Ti₂Mn₂VFeAl₂ (P4̄m2, tetragonal) was studied in PET-OMat-S (machine-learned potential), where its bulk modulus equals 125 GPa. Within r²SCAN, Ni₂In₃Bi intermetallic (Fmm2, orthorhombic) is found to have a bulk modulus of 88 GPa. Within GGA-PBEsol, the scandium yttrium gallium nitride ScY₂Ga₂N₅ (Imm2, orthorhombic) (lattice fixed to that of ScIn₂Ga₂N₅) is found to have a bulk modulus of 180 GPa. 2H-MoSSe was studied in rev-vdW-DF2, where its bulk modulus equals 52 GPa.